Computed values

VW2B4 (space group Immm, no. 71); r2SCAN; calculated Eg 0.0 eV
CsGa2Bi2 (space group I4/mmm, no. 139); r2SCAN+rVV10; real permittivity ε′ at 633 nm 6.1; optical dielectric constant (imaginary part, 633 nm) 14
MgMn3(P2O7)2 (space group P2_1/c, no. 14); r2SCAN+U; energy above the ground-state hull 59 meV/atom; ρ 3.59 g cm⁻³
RbAg4Cu3F12 (space group Im-3, no. 204); r2SCAN; μ_Ag 0.18 μB; μ_Cu 0.74 μB; μ_F 0.09 μB
Y6Zn5Al (space group Cmmm, no. 65); r2SCAN; R(450 nm) 52 %; R(550 nm) 51 %; R(633 nm) 51 %; R(650 nm) 51 %
NdMg2 (space group Fd-3m); r2SCAN (remark: 4f levels left out); calculated Eg 0.0 eV
TiWMn2 (space group P4/mmm); r2SCAN; atomic volume 13 Å3/atom
Na2PdBr6 (space group P21/c); HSE06; calculated Eg 1.9 eV
Li2Cr2TiS6 (space group C2/m, no. 12); r2SCAN shifted to the HSE06 gap; refractive index (589 nm, nearly ⊥ ab plane) 2.93; refractive index for 589 nm light polarised parallel to the b-axis 4.20; principal refractive index at 589 nm (5° from a) 4.59
Li2PtAl (space group F-43m, no. 216); r2SCAN; imaginary part of the interband dielectric function at 0.5 eV 17; imaginary part of the interband dielectric function at 0.75 eV 22; imaginary part of the interband dielectric function at 1 eV 39; imaginary part of the interband dielectric function at 1.25 eV 23; imaginary part of the interband dielectric function at 1.5 eV 15; imaginary part of the interband dielectric function at 2 eV 5.6
K2NaBiO4 (space group I-4, no. 82); r2SCAN; atomic volume 19 Å3/atom
Cu4PbP10 (space group R3m, no. 160); r2SCAN; electron DOS effective mass 0.24 m0; effective DOS Nc (T = 300 K) 2.9e+18 per cm³; energy offset of the second conduction band from the first 0.93 eV; effective mass of a hole (m*h) 0.60 m0; hole density-of-states effective mass 0.56 m0; effective density of states for holes at T = 300 K 1e+19 per cm³
CoMnBr4 (space group C2/m, no. 12); r2SCAN+U+rVV10; intralayer electron effective mass 10 m0; electron DOS effective mass 9.2 m0; effective DOS Nc (T = 300 K) 6.9e+20 per cm³; energy offset of the next same-spin conduction band 0.42 eV; effective mass of a hole (m*h) 2.8 m0; in-plane mh* 1.9 m0
Mg4PdPt2Au (space group R-3m, no. 166); r2SCAN; imaginary part of the interband dielectric function at 3 eV 6.3; imaginary part of the interband dielectric function at 5 eV 3.4
CsCoF6 (space group C2/m, no. 12); r2SCAN+U; calculated direct gap Eg^dir 1.44 eV
AuInS2 (space group Pccm); HSE06; calculated direct gap Eg^dir 2.68 eV; calculated fundamental gap including spin–orbit effects 1.97 eV; calculated smallest same-k valence-to-conduction gap with SOC 2.53 eV
δ-Ni2Al3 (space group P-3m1); r2SCAN (remark: metallic, and in good metals electrons carry most of the heat); Wiedemann–Franz electronic thermal conductivity at 300 K 150 W/m·K; K/G 1.46; longitudinal speed of sound 7.57 km s⁻¹; transverse speed of sound 4.53 km s⁻¹; average acoustic velocity 5.02 km s⁻¹; Debye temperature 627 K; minimum lattice thermal conductivity κ_min 1.6 W/m·K
BaCu2In (space group R-3m, no. 166); r2SCAN; plasma energy ħω_p 4.97 eV; RMS Fermi velocity 6.82 ×10⁵ m/s; ρλ 15.3 ×10⁻¹⁶ Ω m²; minimum unscreened plasma frequency 2.13 eV; maximum plasma energy ħω_p 5.90 eV; product of resistivity and electron mean free path along the most favourable axis 11.3 ×10⁻¹⁶ Ω m²
La3YGa4 (space group P4/mmm, no. 123); r2SCAN; N(EF) 0.42 per eV per atom
La(CN2)F (space group P21/m); r2SCAN + spin-orbit coupling; SOC-induced valence-band spin splitting 0.00 meV; α (VB spin splitting) 0.00 eV Å; spin-splitting energy ΔE (CB) 0.00 meV; SOC-induced spin-splitting parameter α (conduction band) 0.00 eV Å
VNiGa (space group I4mm, no. 107); r2SCAN; atomic volume 13 Å3/atom
AgAu6Zn2 (space group P-62m, no. 189); r2SCAN; calculated fundamental gap including spin–orbit effects 0.00 eV
ordered Hf0.5Ti0.5Cr2 (space group F-43m, no. 216); r2SCAN; N(EF) 0.49 per eV per atom
Sc3PdGa3Si2 (space group P-62m, no. 189); r2SCAN; per-atom electron population of the occupied Ga(4p) states 2.4; normalized first moment of the occupied Ga 4p projected density of states about EF -4.12 eV; per-atom electron population of the occupied Si(3p) states 3.1; normalized first moment of the occupied Si 3p projected density of states about EF -3.69 eV